First-principles data

When Pd_Zr in monoclinic ZrO2 (charge +1, spin 1/2, about C1 symmetry, nucleus: Zr with 7 O at 2.03 to 2.39 Å, 2.39 Å from the atom with the most spin) is calculated with hybrid DFT (HSE06) (remark: hardly checked against measurements for such a metal; a lower, rearranged state exists; the isotropic part is numerically unsure by about 3 MHz; the isotropic part lacks core polarization), the zirconium-91 principal hyperfine coupling (smallest in magnitude) is 6.49 MHz, the ⁹¹Zr hyperfine interaction tensor eigenvalue of second-largest magnitude is 7.03 MHz and the ⁹¹Zr principal hyperfine coupling constant of largest magnitude is 7.97 MHz.